| Formula | Case | Functional | q_ads (Bader) [e] | Change in work function due to adsorption [eV] | Highest harmonic vibrational frequency of the adsorbate [cm⁻¹] |
|---|---|---|---|---|---|
| Ru(cymene)(tmm) adsorbed on Ru(0001) precovered with 5.0 O per nm² | 1.59 nm² cell, cymene: p-cymene, tmm: trimethylenemethane | rev-vdW-DF2 | 0.30 | -1.68 | 3143 |